With PBEsol, we obtain for Co1 In1 Ru1 V1 (P4mm) a formation energy of -0.12 eV per atom.
With r2SCAN+D3(BJ), we obtain for As1 S2 (P-3m1) a formation energy of -0.04 eV per atom.